* Na2S3Zr (C2/m): r²SCAN+rVV10 volume 20.7 Å³ per atom
* mullite-type Mn2O5Y: r²SCAN volume 10.9 Å³ per atom
* HfIn2S3 (P2_1/m): r²SCAN volume 25.4 Å³ per atom
* Ti3Zr (P6_3/mmc): r²SCAN volume 18.9 Å³ per atom
* CaCu2O4 (I41/a): r²SCAN volume 10.9 Å³ per atom
* Sc3Se4 (I4/mmm): r²SCAN volume 22.5 Å³ per atom
* SiZr8 (I4/mmm): r²SCAN volume 21.8 Å³ per atom
* rock-salt LuBi (Fm-3m): r²SCAN+rVV10 volume 29.3 Å³ per atom
* In8Nd4Ni7 (Cmmm): r²SCAN volume 19.9 Å³ per atom
* Cu3GaNb2 (P6_3/mmc): r²SCAN volume 14.0 Å³ per atom
* Bi2K3Tl3 (Cmcm): r²SCAN+rVV10 volume 36.8 Å³ per atom
* Ge32PSe31 (Pm-3m): r²SCAN volume 22.0 Å³ per atom
* SbTe2 (C2/m): rev-vdW-DF2 volume 33.6 Å³ per atom
* CdInGaO4 (Cmcm): r²SCAN volume 12.8 Å³ per atom
* Au2CdSn (P2_1/m): r²SCAN volume 21.2 Å³ per atom
* Cs3Cu4EuO32S8 (P1): r²SCAN+U volume 14.4 Å³ per atom